compound  case  functional  remark  Mg 2p3/2 binding energy (referenced to the vacuum level of the adsorbate-free surface, calibrated to one measured line) [eV]
hydroxylated MgO(111), with 13.1 bridging OH per nm²  surface Mg atom (bonded to 5 O, and to F of the adsorbate; 1.1 Å below the adsorbate-free surface's top heavy atom; one of 3 alike) beside reacted CF2 (split into CHFO (with OH from the slab, with no bond to the surface) and F (on Mg)), coverage 1.09 per nm²  r2SCAN ΔSCF on r2SCAN+rVV10 geometries  its lab check passed, but had no case like this; its calibration, in a metal, may not carry over; other products may be lower  51.90